Computed values

- reaction Ru(acac)2(CO)2* → Ru(CH3C(O)CHC(CH2)O)(acac)(CO)2* + H* on Ru(0001) precovered with 1.9 acac per nm², 1.59 nm² cell, acac: acetylacetonate: harmonic transition-state theory on r2SCAN+rVV10//rev-vdW-DF2 (remark: the same calculation in rev-vdW-DF2 missed its lab check on clean surfaces' barriers; may be too fast, as any rise to the separated fragments isn't counted) lg(k_fwd/s⁻¹) at 200 °C 12.1, lg(k_fwd/s⁻¹) at 300 °C 12.2, lg(k_fwd/s⁻¹) at 400 °C 12.2
- H₂(a) → 2 H(a) over Mo(110) predosed with F to 10.7 atoms/nm², cell cross-section 1.12 nm^2: harmonic transition-state theory on rev-vdW-DF2 (remark: this method missed its lab check on clean surfaces' barriers; an adsorbed state may be short-lived; the layer has a lower arrangement that the search missed) lg(k_fwd/s⁻¹) at 200 °C 10.6, lg(k_fwd/s⁻¹) at 300 °C 11.0, lg(k_fwd/s⁻¹) at 400 °C 11.3